Computed values

With GGA-PBEsol, we obtain for MoRh (space group Cmmm) (in the MoAg lattice) a mean NN distance of 2.632 angstrom and a Rh-site bond length averaged over the 14 nearest neighbours of 2.931 angstrom.
Calculations on GaBP2 (space group P-4m2) (-3% equibiaxial strain in (001), other strain components zero) with GGA-PBEsol yield a mean NN distance of 2.058 angstrom, a min. B–1NN distance of 1.992 angstrom and a maximum distance from B to its first-shell neighbors of 1.992 angstrom.
With GGA-PBEsol, we obtain for a two-dimensional structure of vanadium(IV) sulfide (uniaxially strained by -1.5% along a shortest lattice vector) a mean NN distance of 2.331 angstrom, a distance between the outermost atomic planes of 2.984 angstrom, a min. V–1NN distance of 2.331 angstrom, a maximum distance from V to its first-shell neighbors of 2.342 angstrom and an in-plane lateral strain of 0.389 %.
With GGA-PBEsol, we obtain for Chevrel-phase NaMo6Se8 (+3% equibiaxial strain in (10-10), other strain components zero) a mean NN distance of 2.563 angstrom, a min. Se–1NN distance of 2.500 angstrom and a maximum distance from Se to its first-shell neighbors of 2.917 angstrom.
With r2SCAN+D3(BJ), we obtain for TiSn2SSe5 (space group P3m1) (-1.5% uniaxial strain parallel to [11-20]) (remark: doubtful: the cells may differ in a second way, such as a distortion that only some of them made, so their differences needn't come from the stated change) a mean NN distance of 2.618 angstrom and a min. Se–1NN distance of 2.572 angstrom.
With GGA-PBEsol, we obtain for HfTaNbN3 (space group I4mm) (in the HfTaNbC3 lattice) a mean NN distance of 2.192 angstrom and a N-site bond length averaged over the 6 nearest neighbours of 2.250 angstrom.
Calculations on a two-dimensional structure of tantalum disulphide with GGA-PBEsol yield a mean NN distance of 2.460 angstrom, a distance between the outermost atomic planes of 3.116 angstrom, a lattice constant a of 3.297 angstrom and a Ta-site bond length averaged over the 6 nearest neighbours of 2.460 angstrom.
With GGA-PBE, we obtain for CdZnO2 (space group P-6m2) (in the MgZnO2 lattice) a mean NN distance of 2.025 angstrom and a Cd-site bond length averaged over the 5 nearest neighbours of 2.085 angstrom.